We ran r²SCAN+rVV10 on C$_2$H$_7$BaO$_8$P (space group #14) and found that its conduction-band effective mass along a is 4.9 m_e and its effective mass of electrons along the crystallographic b axis is 30 m_e.
When C14H13Ag2NO5P2 (space group P-1) is calculated with r²SCAN+rVV10, the C44 is 4.9 GPa, the C55 is 5.8 GPa, the C66 is 6.5 GPa, the C14 is -0.1 GPa, the C15 is 4.2 GPa and the C16 is -1.1 GPa.
We ran r2SCAN on the scandium nickel germanide Sc$_3$NiGe$_3$ (space group #12) and found that its imaginary part of the dielectric constant due to interband transitions at 0.5 eV is 57, its imaginary part of the dielectric constant due to interband transitions at 0.75 eV is 45, its imaginary part of the dielectric constant due to interband transitions at 1 eV is 33, its imaginary part of the dielectric constant due to interband transitions at 1.25 eV is 16, its imaginary part of the dielectric constant due to interband transitions at 1.5 eV is 14 and its imaginary part of the dielectric constant due to interband transitions at 2 eV is 15.
We ran r²SCAN+rVV10 on Na3VSe4 (space group P-43m) and found that its formation enthalpy is -0.97 eV/atom.
We ran r2SCAN on Sr$_5$Cu$_2$In intermetallic (space group #140) and found that its resistivity × MFP, worst axis is 39.3 ×10⁻¹⁶ Ω m².
We ran r2SCAN on MgZrN2 (space group Pnma) and found that its electron band mass is 0.62 m_e.
We ran r2SCAN on the strontium nickel palladium nitride Sr$_2$NiPdN (space group #123) and found that its formation enthalpy is -0.58 eV/atom.
When the lanthanum yttrium telluride LaYTe$_2$ (space group #166) is calculated with r²SCAN+rVV10, the computed band gap with SOC is 0.00 eV.
When RhPd$_6$Pt intermetallic (space group #123) is calculated with r2SCAN, the magnetic moment at the Rh site is 1.27 Bohr magnetons and the magnetic moment at the Pt site is 0.33 Bohr magnetons.
We ran r2SCAN on Mn$_6$Si$_2$B (space group #189) and found that its Mn 3d orbital occupancy per atom is 5.8, its band center ε_3d − E$_F$ of occupied Mn states is -2.23 eV, its Si 3p orbital occupancy per atom is 3.2, its band center ε_3p − E$_F$ of occupied Si states is -3.99 eV, its B 2p orbital occupancy per atom is 2.9 and its band center ε_2p − E$_F$ of occupied B states is -3.60 eV.
We ran r2SCAN on the cadmium titanium oxide Cd$_2$TiO$_4$ (space group #227) and found that its energy offset between the first and second valence bands is 0.00 eV.
We ran r2SCAN on the vanadium iridium silicide V$_2$IrSi$_2$ (space group #127) and found that its cell volume per atom is 13.8 Å3/atom.